Calculated properties

PBEsol run on Co3Ni2O8 (space group C2/m) finished: lowest q = 0 optical phonon frequency ν_opt (minus sign if imaginary) = 166.9 cm-1
MACE-MPA-0 (machine-learned potential) run on SrLaCu2Sb2 (space group P-3m1) finished: lowest q = 0 optical phonon frequency ν_opt (minus sign if imaginary) = 67.79 cm-1
PBEsol run on LaHS2 (space group P21/m, no. 11) finished: lowest q = 0 optical phonon frequency ν_opt (minus sign if imaginary) = -146.2 cm-1
MACE-MPA-0 (machine-learned potential) run on TiRhCu2 (space group I4/mmm, no. 139) finished: lowest q = 0 optical phonon frequency ν_opt (minus sign if imaginary) = 152.4 cm-1
PET-OMAD-S (machine-learned potential) run on RbNbCl6 (space group R-3, no. 148) finished: lowest q = 0 optical phonon frequency ν_opt (minus sign if imaginary) = 34.90 cm-1
EAM (force field) run on PtNi2Cu3 (space group P3m1) finished: lowest q = 0 optical phonon frequency ν_opt (minus sign if imaginary) = 46.24 cm-1
PET-MAD-S 1.6 (machine-learned potential) run on Ti3B3N (space group Cmcm, no. 63) finished: lowest q = 0 optical phonon frequency ν_opt (minus sign if imaginary) = 137.7 cm-1
LDA run on CaZnO2 (space group Pnma, no. 62) finished: lowest q = 0 optical phonon frequency ν_opt (minus sign if imaginary) = 86.38 cm-1
PBEsol run on ScNb2O6 (space group P21/c) finished: lowest q = 0 optical phonon frequency ν_opt (minus sign if imaginary) = 97.70 cm-1
PBEsol run on Fe3Co3Ni (space group R3m, no. 160) finished: lowest q = 0 optical phonon frequency ν_opt (minus sign if imaginary) = 33.08 cm-1
PBEsol run on Ag3Cu (space group R-3m) finished: lowest q = 0 optical phonon frequency ν_opt (minus sign if imaginary) = 59.70 cm-1
SevenNet-0 (machine-learned potential) run on AgCuF6 (space group R-3, no. 148) finished: lowest q = 0 optical phonon frequency ν_opt (minus sign if imaginary) = 50.88 cm-1
PBEsol run on Mn4GaAl (space group Cmmm, no. 65) finished: lowest q = 0 optical phonon frequency ν_opt (minus sign if imaginary) = 201.1 cm-1
MACE-MPA-0 (machine-learned potential) run on SrPtGa3 (space group Cmcm) finished: lowest q = 0 optical phonon frequency ν_opt (minus sign if imaginary) = 39.85 cm-1
PET-OMAD-S (machine-learned potential) run on MgPdAu6 (space group I4/mmm, no. 139) finished: lowest q = 0 optical phonon frequency ν_opt (minus sign if imaginary) = 56.94 cm-1
PBEsol run on Ti2Pd5 (space group C2/c, no. 15) finished: lowest q = 0 optical phonon frequency ν_opt (minus sign if imaginary) = 80.12 cm-1
MACE-MPA-0 (machine-learned potential) run on HfTiMoCo (space group F-43m, no. 216) finished: lowest q = 0 optical phonon frequency ν_opt (minus sign if imaginary) = 128.8 cm-1
LDA run on Li4CuNCl2 (space group Immm, no. 71) finished: lowest q = 0 optical phonon frequency ν_opt (minus sign if imaginary) = 115.6 cm-1
PBEsol run on Ru5Co3 (space group P3m1, no. 156) finished: lowest q = 0 optical phonon frequency ν_opt (minus sign if imaginary) = 66.39 cm-1
PBEsol run on Sr6Pt2Au (space group P-31m, no. 162) finished: lowest q = 0 optical phonon frequency ν_opt (minus sign if imaginary) = 48.18 cm-1
PBEsol run on Cr2Rh5 (space group C2/c, no. 15) finished: lowest q = 0 optical phonon frequency ν_opt (minus sign if imaginary) = 122.7 cm-1
PBEsol run on HfTiTaPd (space group P4mm, no. 99) finished: lowest q = 0 optical phonon frequency ν_opt (minus sign if imaginary) = 112.4 cm-1
PBEsol run on Ti4CuZn (space group P4/mmm, no. 123) finished: lowest q = 0 optical phonon frequency ν_opt (minus sign if imaginary) = 115.1 cm-1
PBEsol run on Ru2CoCu (space group P-6m2, no. 187) finished: lowest q = 0 optical phonon frequency ν_opt (minus sign if imaginary) = 106.6 cm-1
EAM (force field) run on FeNi2 (space group Cmcm) finished: lowest q = 0 optical phonon frequency ν_opt (minus sign if imaginary) = 211.6 cm-1
WC run on MgCd2Hg2Se5 (space group I-4m2) finished: lowest q = 0 optical phonon frequency ν_opt (minus sign if imaginary) = 17.50 cm-1
PBEsol run on Ca3AgGa3Sn2 (space group P-62m, no. 189) finished: lowest q = 0 optical phonon frequency ν_opt (minus sign if imaginary) = 50.78 cm-1
SevenNet-l3i5 (machine-learned potential) run on Sc3PdO (space group I4/mcm, no. 140) finished: lowest q = 0 optical phonon frequency ν_opt (minus sign if imaginary) = 17.08 cm-1
PBEsol run on zinc germanium dinitride (space group R3m, no. 160) finished: lowest q = 0 optical phonon frequency ν_opt (minus sign if imaginary) = 119.2 cm-1
PET-MAD-S 1.6 (machine-learned potential) run on HfTi2C (space group Cmmm, no. 65) finished: lowest q = 0 optical phonon frequency ν_opt (minus sign if imaginary) = 147.1 cm-1
MACE-MPA-0 (machine-learned potential) run on NiNbO4 (space group I41md, no. 109) finished: lowest q = 0 optical phonon frequency ν_opt (minus sign if imaginary) = -78.74 cm-1
PBEsol run on Ba3Ag2Sn2 (space group C2/m) finished: lowest q = 0 optical phonon frequency ν_opt (minus sign if imaginary) = 49.07 cm-1